{"formula": "Al25Hf12.5O62.5 glass (at.%)", "case": "zinc atom occupying an aluminum site, mean over sites", "xc": "HSE06", "remark": "this method failed its lab check; a learned potential made the glass", "transition level above valence band (0/-1) [eV]": 1.09, "transition level below conduction band (0/-1) [eV]": 4.64}
{"formula": "amorphous Al2SiO5", "case": "Cr on Si's site, mean over sites", "xc": "HSE06", "remark": "this method failed its lab check; a learned potential made the glass; HSE06 spreads holes too much in silica", "transition level above valence band (+1/0) [eV]": 1.05, "transition level below conduction band (+1/0) [eV]": 4.68, "transition level above valence band (0/-1) [eV]": 2.78, "transition level below conduction band (0/-1) [eV]": 2.96, "transition level above valence band (-1/-2) [eV]": 4.84, "transition level below conduction band (-1/-2) [eV]": 0.89}
{"formula": "amorphous InGaZnO4", "case": "Cr on In's site, mean over sites", "xc": "r2SCAN", "remark": "the same calculation in HSE06 failed its lab check; a learned potential made the glass", "transition level above valence band (+3/+2) [eV]": -0.20, "transition level above valence band (+2/+1) [eV]": 0.34, "transition level above valence band (+1/0) [eV]": 1.26, "transition level above valence band (+3/+1) [eV]": 0.07}
{"formula": "amorphous TiO2", "case": "Fe on Ti's site, mean over sites", "xc": "HSE06", "remark": "this method failed its lab check; a learned potential made the glass", "transition level above valence band (0/-1) [eV]": 1.16, "transition level below conduction band (0/-1) [eV]": 3.08, "transition level above valence band (-1/-2) [eV]": 3.19, "transition level below conduction band (-1/-2) [eV]": 1.05}
{"formula": "Hf33.33O66.67 glass (at.%)", "case": "carbon interstitial, mean over sites", "xc": "HSE06", "remark": "this method failed its lab check; a learned potential made the glass; often metastable", "transition level above valence band (+1/0) [eV]": 3.72, "transition level below conduction band (+1/0) [eV]": 1.89, "transition level above valence band (0/-1) [eV]": 3.72, "transition level below conduction band (0/-1) [eV]": 1.89, "transition level above valence band (+1/-1) [eV]": 3.72, "transition level below conduction band (+1/-1) [eV]": 1.89}
{"formula": "Si33.33O66.67 glass (at.%)", "case": "cerium atom occupying a silicon site, mean over sites", "xc": "HSE06", "remark": "this method failed its lab check; a learned potential made the glass; HSE06 spreads holes too much in silica", "transition level above valence band (+1/0) [eV]": 0.74, "transition level below conduction band (+1/0) [eV]": 6.75, "transition level above valence band (0/-1) [eV]": 4.59, "transition level below conduction band (0/-1) [eV]": 2.91}
{"formula": "amorphous ZnSnO3", "case": "Cl on O's site, mean over sites", "xc": "r2SCAN", "remark": "the same calculation in HSE06 failed its lab check; a learned potential made the glass", "transition level above valence band (+1/-1) [eV]": 1.86}
{"formula": "Hf18.18Si18.18N18.18O45.45 glass (at.%)", "case": "zinc atom occupying a silicon site, mean over sites", "xc": "HSE06", "remark": "this method failed its lab check in oxides; a learned potential made the glass", "transition level above valence band (0/-1) [eV]": 1.36, "transition level below conduction band (0/-1) [eV]": 3.02, "transition level above valence band (-1/-2) [eV]": 1.41, "transition level below conduction band (-1/-2) [eV]": 2.98, "transition level above valence band (0/-2) [eV]": 1.38, "transition level below conduction band (0/-2) [eV]": 3.00}